Calculated properties

[PBEsol on HSE06 geometries] bixbyite indium oxide (Ia-3), Al–Zn defect pair (Al_In–Zn_In), charge 0, spin 1/2, on the In site with 6 O at a mean 2.18 Å and the In site with 6 O at a mean 2.19 Å, about C1 symmetry, nucleus: In with 6 O at 2.13 to 2.35 Å, 2.35 Å from the atom with the most spin (remark: a lower, rearranged state exists): CQ(¹¹⁵In) = 163 MHz, Voronoi spin population of the atom = -0.004 electrons
[r²SCAN on HSE06 geometries] IGZO (P2/m), Mn at the Ga position (Mn_Ga), Ga and Zn ordered in rows, charge -1, spin 5/2, about Cs symmetry, nucleus: In with 6 O at 2.17 to 2.23 Å, 3.66 Å from the atom with the most spin: CQ(¹¹⁵In) = 176 MHz, Voronoi spin population of the atom = 0.003 electrons